Simulation summary

| Formula | Symmetry | System | Functional | Result |
|---|---|---|---|---|
| PbMn2SeTe2 | Imm2 | on the lattice of PbMg2SeTe2 | PBEsol | largest atomic spin magnetic moment 4.314 μB |
| NaMn₃Fe₄O₁₂ | Im3̄, No. 204 | - | PBE+U | largest atomic spin magnetic moment 4.160 μB |
| GdOBr (gadolinium oxybromide) | P4/nmm, No. 129 | -3% (001) biaxial strain, out-of-plane dimension fixed | PBE+D3(BJ) | largest atomic spin magnetic moment 6.766 μB; elastic strain energy 23.14 meV per atom; avg. in-plane stress (+ = tension) -6.363 GPa |
| K2YV5O15 | Cmmm | - | r2SCAN | largest atomic spin magnetic moment 0.000 μB |
| MgAg2FeF7 | Ima2 | - | r2SCAN | largest atomic spin magnetic moment 4.280 μB |
| Ba3CdCrO6 | R-3c | - | PBE+U | largest atomic spin magnetic moment 2.050 μB |
| Ba₃CrF₁₀ | Cmcm, No. 63 | - | PBE+U | largest atomic spin magnetic moment 2.140 μB |
| NdOCl | Cmme | - | r2SCAN | largest atomic spin magnetic moment 2.680 μB |